compound  space group  method  volume [Å³/atom]
orthorhombic CsRu2AsP  Cmcm  HSE06 hybrid DFT  23.8
monoclinic WNbV2C3  Cm  DFT (PBEsol)  10.6